First-principles data

| compound | symmetry | functional | result |
|---|---|---|---|
| Au₂BaO₄ | I4₁/a | r2SCAN meta-GGA | static dielectric constant κ 10.1 |
| Rh₃NaB₂ | P6/mmm | isotropic Eliashberg theory in r²SCAN | superconducting critical temperature T_c (isotropic Migdal–Eliashberg, r2SCAN) 0.0 K |